DFT results

Co_Mo in free-standing monolayer 2H-MoTe₂ was studied in HSE06 (remark: a hybrid suits the metal reservoir poorly; a lower bound, as the guest's own compounds aren't counted; not checked against measurements), where its neutral defect formation energy under Mo-rich conditions, with μ_Co referenced to hcp Co equals 2.20 eV and its neutral defect formation energy under Te-rich conditions, with μ_Co referenced to hcp Co equals 1.20 eV.